a-InGaZnO4 obtained at a quenching rate of 270 K ps⁻¹, In atom (bonded to 5 O; to 6 O without the defect; 3.33 Å from the defect) at an O vacancy holding two H (charge +2; as one H on metal and a hydroxyl; the missing O was bonded to 2 In and 2 Zn; nearest metals Zn at 1.7 Å, Zn at 1.9 Å, In at 2.9 Å, In at 3.4 Å and Ga at 3.5 Å) by r2SCAN meta-GGA (remark: such values missed their lab check, which had only other elements; a learned potential made the glass; includes a lasting rearrangement of the glass) → quadrupole coupling constant C_Q of ¹¹⁵In -308 MHz, electric-field-gradient (EFG) asymmetry η 0.33
amorphous In-Ga oxide (In:Ga = 1:1), Ga atom (bonded to 5 O at 1.88 to 2.07 Å), defect-free, quenched sample 1 by HSE06 on r2SCAN geometries (remark: such values missed their lab check; a learned potential made the glass) → ⁷¹Ga quadrupolar coupling constant C_Q 16.7 MHz
wurtzite Al0.75Sc0.25N with Lu on 8.33% of the cation sites, stress-free, one quasi-random Al32Sc12Lu4N48 cell, lowest unconstrained path found for polarization reversal in 48 formula units by HSE06 on r2SCAN+rVV10 geometries (remark: not checked against measurements) → ferroelectric switching barrier 62.4 meV per formula unit
loss of one H atom from adsorbed CH3C(O)NCH2 to the Ru(10-15) surface, leaving CH3C(O)NCH* and H* by harmonic transition-state theory on RPBE//rev-vdW-DF2 → log10 of the forward rate constant in s⁻¹ at 200 °C 6.1, log10 of the forward rate constant in s⁻¹ at 300 °C 7.2, log10 of the forward rate constant in s⁻¹ at 400 °C 8.0, log10 of the reverse rate constant in s⁻¹ at 300 °C, per site at unit coverages 8.1, log10 of the reactive sticking probability at 300 °C 0.0
loss of H⁻ from gaseous Sn(O)H⁻ to give SnO by ωB97M-V//ωB97X-D3(BJ) (remark: not checked against measurements) → energy of dissociation at 0 K 2.35 eV
[WO3(C6H4O2)(H2O)]²⁻ dissolved in water, octahedral, singlet, ligand bound by 2 phenolic O; ligand, in any protonation state: catecholate by ωB97M-V/SMD//B3LYP-D4 with 12 explicit outer waters → total charge on the outer waters from IAO population analysis -0.46 e
gas-phase reaction Ru(EtCp)(dmpd) + H2O → Ru(dmpd)(OH) + EtCpH, dmpd: 2,4-dimethylpentadienyl by PBE0-D3(BJ) (remark: not checked against measurements; the saddle lies below the separated products; the barrier from the reactants' complex may be much higher) → apparent enthalpy barrier of the single step at 298 K, relative to infinitely separated reactants 163.2 kJ/mol, S(TS) − ΣS(separated reactants) at 298 K and 1 bar, one step -153 J/(mol K)
gas-phase reaction HfH4 + NH3 → HfH3(NH2) + H2 by transition-state theory on PBE0-D3(BJ) (remark: not checked against measurements; the reactants first form a complex; the barrier from the reactants' complex may be much higher; at the collision or kT/h limit) → log10 of the pseudo-first-order rate coefficient (s⁻¹) at 200 °C under 100 Pa of the co-reactant 7.0
bare NiAl(110), S atom (bonded to C, and to Al and Ni of the surface) of intact adsorbed COS, coverage 1.08 per nm² by RPBE ΔSCF on r2SCAN+rVV10 geometries (remark: not checked against measurements; at best metastable, as a reacted form is lower) → S 2p3/2 XPS chemical shift referenced to S bonded to C in the free COS molecule after addition of the adsorbate-free surface's work function -3.98 eV
clean Si(001)-2×1, strained by +3.0% in its plane, reaction As (second layer) + Si (top layer) → As (top layer) + Si (second layer) (direct exchange between the top two layers; the two bonded atoms swap places directly, with no adatom or vacancy to help), 2.51 nm² cell by RPBE//r2SCAN+rVV10 (remark: not checked against measurements; a bare dimer is flat rather than buckled in some state; a higher saddle may lie on the way; a structure isn't fully relaxed; its electronic state is in doubt; on this stretched face a flat dimer may be lower) → activation energy E_a 1.16 eV, E_a,rev (from an intermediate) 1.81 eV
alpha-Al2O3, Fe incorporated on the Al sublattice (Fe_{Al}), charge 0, spin 5/2, about C3 symmetry, nucleus: O with 3 Al at 1.84 to 1.97 Å and 1 Fe at 1.92 Å, 1.92 Å from the atom with the most spin, mean of 3 alike by HSE06 hybrid DFT → oxygen-17 hyperfine interaction tensor eigenvalue closest to zero -8.51 MHz, oxygen-17 hyperfine interaction tensor eigenvalue with the middle absolute value -9.59 MHz, principal component of A(¹⁷O) with the largest absolute value -16.9 MHz, core-polarization contribution to the ¹⁷O isotropic hyperfine coupling constant 3.44 MHz
gaseous TaF3(OH)2 by PBE0-D3(BJ) → total dipole moment 1.85 D, E_HOMO -10.32 eV, calculated energy difference between the LUMO and the HOMO 8.40 eV, ZPVE 86.8 kJ/mol, entropy at 298 K and standard pressure 380 J/(mol K), ω of the strongest IR band (harmonic) 3916 cm⁻¹
Pd (Fm-3m, cubic) by RPBE//rev-vdW-DF2 (remark: only collinear orders in a small cell were searched) → M_tot per f.u. 0.33 μB, maximum on-site magnetic moment 0.33 μB
vanadium- and nitrogen-doped HfO2 in the nonpolar Pbcn o-phase (3.12% of cation sites and 1.56% of anion sites, respectively), unstressed, disorder represented by a single Hf31VO63N quasirandom cell by r2SCAN+rVV10 → V effective coordination number 4.2, mean V bond length 1.839 Å, Hf effective coordination number 5.8, mean Hf bond length 2.080 Å, O effective coordination number 2.9, mean O bond length 2.075 Å
amorphous organosilicate dielectric (SiCOH) averaging 0.67 methyl groups per silicon atom (simulated as Si27C18O45H54), reaction Si-O + H2O → Si-OH + H-O of one molecule with one Si-O bond, bond with the minimum transition-state energy among those sampled by PBE0-D3(BJ) on r2SCAN+rVV10 geometries (remark: barely checked against measurements; the glass is a bond-switching model; probably about 0.2 eV too low, to judge by coupled cluster on molecules) → barrier to reaction from the molecule's energetically most favourable state beside the bond 1.35 eV
a-In-Ga-O (cation ratio In:Ga = 3:1), 54 In atoms, quenched, defect-free, sample ID 2 by r2SCAN meta-GGA (remark: such values missed their lab check, which had only other elements; a learned potential made the glass) → mean absolute ¹¹⁵In quadrupolar coupling constant C_Q over all sites 219 MHz, mean absolute value of C_Q (e²qQ/h) for ¹¹⁵In in the 20 InO5 polyhedra 236 MHz, mean absolute value of C_Q (e²qQ/h) for ¹¹⁵In in the 31 InO6 polyhedra 199 MHz